Simulation summary

## CoC2O4·2H2O(2 0 -1) slab [C2/c], top layer CoC2O4, then 2 H, from the bulk band edges
hybrid DFT (HSE06) results
ionization energy: 6.48 eV

## AgCuS (silver copper sulfide) [Pnma], (0 1 0)-oriented surface, top layer AgCuS, then AgCuS, from the bulk band edges
hybrid DFT (HSE06) results
ionization energy: 5.59 eV

## orthorhombic iron disilicide(0 0 1) slab, top layer Fe, then 2 Si, from the bulk band edges
DFT (r2SCAN) results
ionization energy: 5.03 eV
measured: FeSi2 (β, Cmce): ionisation energy = 4.71 eV (n-type epitaxial film, photoelectron threshold)

## Cd3O2S [Cc], (101) surface, ending in Cd over CdO2S, from the bulk band edges
DFT (r2SCAN) results
ionization energy: 6.07 eV

## ZnCu2Sr2O2S2(0 0 1) slab [I4/mmm], top layer half a layer of S, then 2 Cu, from the bulk band edges
DFT (r2SCAN) results
ionization energy: 6.13 eV

## GeBr2F10(0 1 0) slab [P2_1/c], top layer F, then F and Br, from the bulk band edges
hybrid DFT (HSE06) results
ionization energy: 9.43 eV

## CdMgTe2(0 0 1) slab [Amm2], top layer half a layer of Mg, then 2 Te, from the bulk band edges
hybrid DFT (HSE06) results
ionization energy: 4.96 eV

## MgNiSnO4 [Imma], (101) surface, ending in half a plane of Ni over Mg, from the bulk band edges
hybrid DFT (HSE06) results
ionization energy: 5.00 eV

## SnMnBiO6(2 1 0) slab [P4_2nm], top layer O, then O, O (out of BiMnSnO2) and BiMnSn, from the bulk band edges
hybrid DFT (HSE06) results
ionization energy: 6.76 eV

## ZnSr2F6(0 1 1) slab [Cmce], top layer half a layer of Sr, then 3 F, half a layer of Sr, ZnF4 (out of Zn2F6) and 2 Sr, from the bulk band edges
hybrid DFT (HSE06) results
ionization energy: 6.71 eV

## SiAsTe3(0001) slab [R-3], top layer 3 Te, then Si, from the bulk band edges
r2SCAN+rVV10 results
ionization energy: 4.82 eV

## Y3CuSiS7 [P63], (11-20) surface, ending in Y over YS, from the bulk band edges
hybrid DFT (HSE06) results
ionization energy: 5.00 eV

## Aurivillius-phase W2Bi2O9(0 1 0) slab [Pbcn], top layer 2 O, then 4 O, from the bulk band edges
DFT (r2SCAN) results
ionization energy: 7.53 eV

## Ba4Bi2O [I4mm], (110) surface, ending in half a plane of Ba over Ba2Bi2O, from the bulk band edges
hybrid DFT (HSE06) results
ionization energy: 2.35 eV

## Ba3Zr2Se7 [I4/mmm], (001) surface, ending in Se over Ba, from the bulk band edges
r2SCAN+rVV10 results
ionization energy: 4.29 eV

## ScY7O12(2 1 -1) slab [C2/c], top layer 3 O, then 2 O, from the bulk band edges
hybrid DFT (HSE06) results
ionization energy: 6.88 eV

## Rb2PtC2 [P-3m1], (10-10) surface, ending in Rb over PtC2, from the bulk band edges
DFT (r2SCAN) results
remark: The ionisation energy lies outside the usual range, so it may be wrong
ionization energy: 1.76 eV

## Ga2Te3 (digallium tritelluride) [Cc], (0 1 0)-oriented surface, top layer GaTe2, then Te, from the bulk band edges
hybrid DFT (HSE06) results
ionization energy: 5.17 eV

## GaIn2BiS6(0 0 1) slab [P2_1/m], top layer S, then S and Bi, from the bulk band edges
r2SCAN+rVV10 results
ionization energy: 6.33 eV

## Cr2XeF10(0 0 1) slab [P-1], top layer F, then CrF, F, F, Xe and F, from the bulk band edges
hybrid DFT (HSE06) results
ionization energy: 9.50 eV

## AgAsSe2(11-20) slab [R-3m], top layer AgAsSe2, then AgAsSe2, from the bulk band edges
hybrid DFT (HSE06) results
ionization energy: 4.85 eV

## RhBa4O6(02-21) slab [R-3c], top layer half a layer of Ba2Rh, then O, from the bulk band edges
DFT (r2SCAN) results
ionization energy: 2.59 eV

## Ba3SiS5(0 1 1) slab [Pnma], top layer S, then Ba, from the bulk band edges
r2SCAN+rVV10 results
ionization energy: 4.29 eV

## Ga4Sb3As [P-43m], (210) surface, ending in Ga over 2 Sb, from the bulk band edges
r2SCAN+rVV10 results
ionization energy: 4.54 eV